[a dielectric-dependent hybrid with spin–orbit coupling] LaScO3–KTa0.5Sb0.5O3 heterointerface, (001) orientation, at the in-plane lattice constant of GdScO3 (remark: this method failed a lab check: barrier for electrons): conduction band offset of the second layer with respect to the first layer = -1.64 eV
[r²SCAN+rVV10] Fm-3m Ir(111) on P63/mmc Sc2O2S(0001): shortest interfacial contact distance = 2.17 angstrom, interface dipole = 1.22 eV
[r²SCAN+rVV10] film of fcc Al(100) on pyrite-type RuTe2(100): shortest interfacial contact distance = 2.57 angstrom, interface dipole = -0.00998 eV
[r²SCAN+rVV10] Fm-3m TbN(100) on P4mm BaTiO3(100): ideal work of separation (W_sep) = 1.66 J m⁻², shortest interfacial contact distance = 1.96 angstrom, interface dipole = -1.71 eV
[r²SCAN+rVV10] film of cubic ScPt3(100) on hexagonal LiO(10-10), lattice match 3: shortest interfacial contact distance = 1.96 angstrom, interface dipole = 2.92 eV
[r²SCAN+rVV10] film of cubic Co2MnGa(100) on hexagonal BeO(10-10) (remark: this method failed a lab check: work of separation): ideal work of separation (W_sep) = 1.33 J m⁻²
[r²SCAN+rVV10] Fm-3m LaS(100) on Fm-3m PbS(100): shortest interfacial contact distance = 2.96 angstrom, interface dipole = -1.18 eV
[r²SCAN+rVV10] InSe on SnS2: binding energy between the layers = 11.9 meV/Å², interlayer spacing = 3.45 angstrom, interface dipole = -0.00354 eV
[r²SCAN] a-Al0.9Nb0.1O1.6 gate dielectric on 4H-SiC (remark: a learned potential made the glass): insulator density = 3.09 g/cm^3, ε_inf (insulator) = 2.83
[r²SCAN+rVV10] film of cubic C(110) on tetragonal Cu2HgSiTe4(110): shortest interfacial contact distance = 2.01 angstrom
[a dielectric-dependent hybrid with spin–orbit coupling] LaIn0.5Y0.5O3–Ba0.5Pb0.5ZrO3 heterointerface, (001) orientation, at the in-plane lattice constant of LaSc0.75Lu0.25O3 (remark: this method failed a lab check: barrier for electrons): conduction band offset of the second layer with respect to the first layer = -1.62 eV
[r²SCAN+rVV10 with HSE06 band edges] zinc-blende ZnTe(100) with a cubic TiPtGe(100) overlayer, lattice match 2: valence band offset of the film with respect to the substrate = 0.594 eV, conduction band offset of the film with respect to the substrate = 0.0649 eV